r2SCAN+rVV10 predicts that the reaction SiH4(g) → SiH3* + H* (dissociative adsorption; SiH3 goes to the P atom and H to the In atom) at two top atoms that face each other across a trough (bare In and bare P) on bare InP(110) (1.47 nm² supercell) (remark: so low a frequency is only rough) has a lower bound on the magnitude of the unstable-mode frequency at the transition state of 141 cm-1.
r2SCAN+rVV10 gives the reaction Si-H* + W(NtBu)2(NMe2)2 → Si-NMe2* + WH(NtBu)2(NMe2) (ligand's swap with surface hydrogen) on Si(100)-(2×1) with a monolayer of hydrogen (one H on every dimerized Si) (1.18 nm² supercell) (remark: so low a frequency is only rough) a lower bound on the magnitude of the unstable-mode frequency at the transition state of 78 cm-1.
r2SCAN+rVV10 gives the etch step *Zr + *OH + HF(g) + HF(g) → *Zr-F + HF(g) + H2O(g) (HF turning OH into H2O, with a second HF as the proton's relay) on hydroxylated monoclinic ZrO2(-111), with 2.3 terminal OH, 2.3 bridging OH and 2.3 H2O per nm² (1.33 nm² cell) (remark: the saddle covers only a later part of the step; so low a frequency is only rough) a lower bound on the wavenumber of the unstable (imaginary) mode at the TS of 77 cm-1.
r2SCAN+rVV10 predicts that the etch step (*O)3Si(OSi(CH3)3) + HF(g) + HF(g) → (*O)3SiF + HF(g) + Si(CH3)3(OH)(g) (HF replacing OSi(CH3)3, with a second HF as the proton's relay) on amorphous SiO2 carrying 2.1 O-bound trimethylsilyl groups and 2.1 OH on each square nanometer (initial coordination shell of the reacting Si: 4 O at 1.59, 1.61, 1.65 and 1.65 Å, scissile bond 1.59 Å, supercell area 1.45 nm²) (remark: one patch of a glass that a learned potential made; one site of one small amorphous model) has a lower bound on the wavenumber of the unstable (imaginary) mode at the TS of 326 cm-1.